Computed values

HfSnO4 (Cmmm, orthorhombic), N incorporated on the O sublattice (N_{O}), site 4i at 0 0.31 0; r2SCAN with HSE06 band edges (remark: further charges may be stable); 300 K emission peak width (FWHM) for capture of a VBM hole by the -1 charge state 0.63 eV
SrAg2SiS4 (I222), Ag vacancy; DFT-HSE06; (-/0) thermodynamic transition level above the valence band edge 0.04 eV; (-/0) thermodynamic transition level below the conduction band edge 1.67 eV
alpha-dilithium oxide(111) slab, Li termination above O; DFT-r2SCAN; out-of-plane displacement of outer lithium atoms (positive away from the slab centre) -0.03 Å
cubic rhodium monosilicide(110) slab (P2_13, cubic), Si termination above RhSi; DFT-r2SCAN; tensile surface stress τ averaged over in-plane directions 2.2 N/m